zinc-blende ZnTe, Sn interstitial migration, neutral
functional: RPA+ on r²SCAN's orbitals
remark: this method missed its lab check
activation energy for 3D migration: 0.43 eV

SnO2, F migration by the interstitial mechanism, rutile, charge -1
functional: hybrid DFT (HSE06)
remark: this method missed its lab check
[0 0 1] migration barrier: 0.07 eV

bcc molybdenum, N interstitial migration
functional: DFT (r2SCAN)
migration barrier for 3D diffusion: 0.74 eV

HfO2, Cu migration by the interstitial mechanism, polar orthorhombic, charge +1
functional: RPA+ on r²SCAN's orbitals
remark: this method missed its lab check
[0 0 1] migration barrier: 1.15 eV

InP, Sb migration by the interstitial mechanism, zinc-blende, charge +1
functional: hybrid DFT (HSE06)
activation energy for 3D migration: 1.09 eV

bixbyite diindium trioxide, vanadium interstitial migration, +3 charge state, unpaired electrons: 2
functional: hybrid DFT (HSE06)
remark: this method missed its lab check
activation energy for 3D migration: 1.62 eV

rutile germanium(IV) oxide, Cu interstitial migration, +2 charge state, unpaired electrons: 1
functional: DFT (r2SCAN)
remark: this method missed its lab check
[0 0 1] migration barrier: 0.40 eV

zinc-blende gallium monophosphide, Ru interstitial migration, +2 charge state
functional: RPA+ on HSE06's orbitals
remark: At the highest saddle the closed shell isn't the lowest electronic state; If the spin changes on the way, to 2 unpaired electrons, the barrier in r2SCAN in the smaller cell could be as low as 1.57 eV
activation energy for 3D migration: 1.88 eV

rock-salt magnesium monoxide, Ni interstitial migration, neutral
functional: DFT (r2SCAN)
migration barrier for 3D diffusion: 0.57 eV

monoclinic zirconium(IV) oxide, Fe interstitial migration, neutral, unpaired electrons: 2
functional: hybrid DFT (HSE06)
remark: this method missed its lab check
migration energy within the (1 0 0) plane: 2.26 eV

α-quartz silicon(IV) oxide, Zn interstitial migration, neutral
functional: RPA+ on HSE06's orbitals
remark: this method missed its lab check
[0 0 1] migration barrier: 0.08 eV

wurtzite gallium mononitride, vacancy-assisted diffusion of substitutional Zr on Ga sites, -2 charge state
functional: DFT (r2SCAN)
remark: this method missed its lab check
activation energy for 3D migration: 2.61 eV

bulk 2H-moly disulfide, Si interstitial migration, neutral
functional: RPA+ on HSE06's orbitals
remark: HSE06's gap at that k-point is only 0.21 eV in one structure, and the RPA is unsure at small gaps; The program warned of excitonic_instability and gap_may_close; this method missed its lab check
migration energy within the (0 0 1) plane: 0.80 eV

cubic cadmium monoxide (space group Fm3̄m), vacancy-mediated O self-diffusion, ion charge: -2, path: the easiest
functional: r²SCAN on a learned potential's paths
E_mig: 1.30 eV

4H-carborundum, Ga interstitial migration, +3 charge state
functional: hybrid DFT (HSE06)
migration barrier within the (0 0 1) plane: 1.65 eV

zinc-blende ZnS, vacancy-assisted diffusion of substitutional Mg on Zn sites, -2 charge state
functional: RPA+ on r²SCAN's orbitals
remark: this method missed its lab check
activation energy for 3D migration: 1.24 eV

MgTe (space group F-43m), Te migration by the vacancy mechanism, charge: -2, path: the easiest
functional: r²SCAN+rVV10 on a learned potential's paths
E_mig: 1.24 eV

diamond-cubic elemental silicon, Al interstitial migration, +1 charge state
functional: hybrid DFT (HSE06)
E_m (at least along [1 0 1̄]): 1.31 eV

wurtzite beryllium monoxide, H interstitial migration, -1 charge state
functional: DFT (r2SCAN)
remark: this method missed its lab check
migration energy within the (0 0 1) plane: 1.37 eV

YF3 (space group Pnma), As migration by the interstitial mechanism, orthorhombic, charge -1
functional: DFT (r2SCAN)
migration barrier for 3D diffusion: 1.05 eV

tetragonal copper(II) metaarsenite (space group P4₂/mbc), vacancy-mediated Cu self-diffusion, ion charge: 2, path: the easiest
functional: HSE06 on a learned potential's paths
E_mig: 1.02 eV

Cd4TeSe3 (space group P-43m), Cd migration by the interstitial mechanism, charge: 2, path: the easiest
functional: r²SCAN+rVV10 on a learned potential's paths
E_mig: 0.38 eV

zinc-blende boron nitride, W interstitial migration, +2 charge state
functional: DFT (r2SCAN)
migration barrier for 3D diffusion: 2.13 eV

Ga2O3, Ta migration by the interstitial mechanism, β-phase, charge +3
functional: DFT (r2SCAN)
remark: In r2SCAN a form with the displaced host atom further from the guest, or the host further rearranged, lies up to 0.5 eV below the lowest compact form; this method missed its lab check
[0 0 1] migration barrier: 1.30 eV